[PET-OMat-S (machine-learned potential)] HfSnS4 [P21/c]: compression modulus = 61 GPa
[PBEsol+D3(BJ)] wurtzite cadmium sulfide [P63mc]: compression modulus = 72 GPa [expt.: bulk modulus = 59 GPa (hexagonal, polycrystal, 293 K)]
[MACE-MPA-0 (machine-learned potential)] AgInPb2 [P-6m2]: compression modulus = 35 GPa
[MACE-MPA-0 (machine-learned potential)] SrAlSn [P63/mmc]: compression modulus = 43 GPa
[LDA] YHg [Pm-3m]: compression modulus = 84 GPa
[PBE] Zr2TiNiSi4 [Pm]: compression modulus = 141 GPa
[PET-OMat-S (machine-learned potential)] Ge6SeTe5 [Cm]: compression modulus = 29 GPa
[SevenNet-0 (machine-learned potential)] Pd4B3 [C2/c]: compression modulus = 173 GPa
[PET-OMat-S (machine-learned potential)] CoAuIn2 [Cmmm]: compression modulus = 86 GPa
[PBEsol] rocksalt vanadium nitride [Fm-3m]: compression modulus = 348 GPa [expt.: VN (B1, Fm-3m): bulk modulus = 268 GPa (film on MgO substrate, may not reflect bulk value)]
[PET-MAD-S 1.6 (machine-learned potential)] RbBr2F [P4/mmm]: compression modulus = 21 GPa
[r²SCAN] niobium (Nb) [Im-3m]: compression modulus = 180 GPa [expt.: bulk modulus = 171 GPa (isothermal, K' fixed at ultrasonic value, high-pressure X-ray diffraction)]
[GFN1-xTB (tight binding)] Co3PtSi4 [R3]: compression modulus = 146 GPa
[GFN1-xTB (tight binding)] Ti3HfCN3 [Amm2]: compression modulus = 218 GPa
[EAM (force field)] Fe3Co2Pt [P-3m1]: compression modulus = 229 GPa
[LDA] NaAg2 [Fd-3m]: compression modulus = 67 GPa
[PBE] silicon carbide (SiC) [R-3m]: compression modulus = 191 GPa [expt.: SiC (β (3C), F-43m): bulk modulus = 225 GPa (298 K, from elastic constants)]
[r²SCAN] niobium diarsenide (NbAs2) [I4/mmm]: compression modulus = 145 GPa
[r²SCAN] fcc silver: compression modulus = 105 GPa [expt.: bulk modulus = 103.6 GPa (single crystal, from (C11+2C12)/3, ultrasonic)]
[LDA] PbSnSSe [Pmm2]: compression modulus = 52 GPa
[PBEsol+D3] Hg2SSe [P3m1]: compression modulus = 60 GPa
[PET-OMat-S (machine-learned potential)] Ir7Ni [C2/m]: compression modulus = 311 GPa
[PBE] Cd2SnO4 [Fd-3m]: compression modulus = 125 GPa
[PET-OMat-S (machine-learned potential)] ZrCrN2 [P-3m1] (remark: not the ground state): compression modulus = 216 GPa
[SevenNet-l3i5 (machine-learned potential)] LiAg2Tl [I4/mmm]: compression modulus = 53 GPa
[PET-OMAD-S (machine-learned potential)] Ge9Si [I-4m2]: compression modulus = 67 GPa
[MACE-MPA-0+D3(BJ) (machine-learned potential)] SnSi3O8 [P2/m]: compression modulus = 264 GPa
[PET-MAD-S 1.6 (machine-learned potential)] B2NP [R3m]: compression modulus = 227 GPa
[PBE] Ti2MnIr [P4/mmm]: compression modulus = 211 GPa
[PET-MAD-S 1.6 (machine-learned potential)] ZrVCN [P4/mmm]: compression modulus = 260 GPa
[PET-OMat-S (machine-learned potential)] RuNiCu [P3m1]: compression modulus = 198 GPa
[vdW-DF-cx] PbGe [F-43m]: compression modulus = 39 GPa